DFT results

When the Cd₄HgS₄Se(112̄0) surface (space group R3m, rhombohedral) (film thickness 4.2 Å) is calculated with N12, the conduction band minimum below the vacuum level is 3.65 eV.
When the MgCd₄S₃Te₂(100) surface (space group I4̄m2, tetragonal) (film thickness 8.6 Å) is calculated with HSE12s, the conduction band minimum below the vacuum level is 3.81 eV.
When the Ag₂GeS₃(010) surface (space group Imm2, orthorhombic) (film thickness 11.6 Å) is calculated with BEEF-vdW, the conduction band minimum below the vacuum level is 5.19 eV.
We ran r²SCAN on a (110) slab of Sr₂Ta₂O₇ (strontium pyrotantalate) (space group C2/m, monoclinic) (film thickness 5.6 Å) and found that its conduction band minimum below the vacuum level is 2.29 eV.
When the α-lead dioxide(010) surface (space group Pbcn, orthorhombic) (film thickness 14.8 Å) is calculated with LDA, the conduction band minimum below the vacuum level is 7.40 eV.
When the Ba₂InO₃Br(100) surface (space group P4/nmm, tetragonal) (film thickness 6.4 Å) is calculated with PBEsol, the conduction band minimum below the vacuum level is 3.15 eV.
We ran HSEsol on the MgHgZnTe₃(010) surface (space group Cm, monoclinic) (film thickness 4.5 Å) and found that its conduction band minimum below the vacuum level is 3.18 eV.
We ran LDA+U on the Li₃SbNi₂O₆(010) surface (space group C2/m, monoclinic) (film thickness 4.5 Å) and found that its conduction band minimum below the vacuum level is 3.78 eV.
When a film, in (100) orientation, of Rb₂NbO₃F (slab thickness of about 10 Å) is calculated with HSEsol, the conduction band minimum below the vacuum level is 2.89 eV.
When a free-standing 2D crystal of ZrTi₂Sn₂Se₁₀ is calculated with HSEsol, the conduction band minimum below the vacuum level is 5.29 eV.
When the In₃GaAlSb₅(100) surface (space group Imm2, orthorhombic) (film thickness 9.0 Å) is calculated with HSE06, the conduction band minimum below the vacuum level is 3.81 eV.
When a sheet of TiMo2S6 (space group Cm) (2 layers) is calculated with HSE06+D3(BJ) (remark: doubtful), the conduction band minimum below the vacuum level is 5.98 eV.
When a (101̄0) slab of Mg₃N₂ (magnesium nitride) (space group P6₃/mmc, hexagonal) (film thickness 9.0 Å) is calculated with r²SCAN, the conduction band minimum below the vacuum level is 2.76 eV.
When the (100) surface of RbCaSb (space group P4/nmm) (16.0 Å film) is calculated with LDA, the conduction band minimum below the vacuum level is 1.99 eV.
We ran r²SCAN on a free-standing 2D crystal of GaSe (gallium selenide) and found that its conduction band minimum below the vacuum level is 3.59 eV.
We ran LDA on a free-standing 2D crystal of CoSeBr (space group C2/m, monoclinic) (2-layer) and found that its conduction band minimum below the vacuum level is 4.79 eV.
When the Lu₂Zr₂O₇(010) surface (space group C2/m, monoclinic) (film thickness 9.2 Å) is calculated with r²SCAN+D3(BJ)-ATM, the conduction band minimum below the vacuum level is 2.30 eV.
We ran r²SCAN on the Hg₂Zn₃S₄Se(100) surface (space group I4̄m2, tetragonal) (film thickness 7.9 Å) and found that its conduction band minimum below the vacuum level is 4.31 eV.
We ran r²SCAN on a (010) slab of BaMnF₄ (barium manganese fluoride) (space group Cmc2₁, orthorhombic) (film thickness 15.1 Å) (remark: not the ground state) and found that its conduction band minimum below the vacuum level is 1.64 eV.
We ran PBEsol on the (110) surface of ZnTe (space group F-43m) (17.1 Å film) and found that its conduction band minimum below the vacuum level is 3.55 eV. Measurements on ZnTe (cubic, F-43m) find an electron affinity of 3.5 eV.
When a sheet of LaFAt2 (space group R3m) (4 layers) is calculated with rVV10 (remark: doubtful: the result may have an error that comes from the set-up or the analysis), the conduction band minimum below the vacuum level is 3.82 eV.
We ran TM on a sheet of TlBr (space group Cmcm) (4 layers) and found that its conduction band minimum below the vacuum level is 2.81 eV.
When the (010) surface of YGe2NbO6 (space group Amm2) (12.4 Å film) is calculated with SOGGA, the conduction band minimum below the vacuum level is 3.30 eV.
When the point defect Al_Ga (site 3 of 3) in a sheet of InGa₃Se₄ (1-in-12 replacement) is calculated with r²SCAN+rVV10 (remark: doubtful), the conduction band minimum below the vacuum level is 3.85 eV.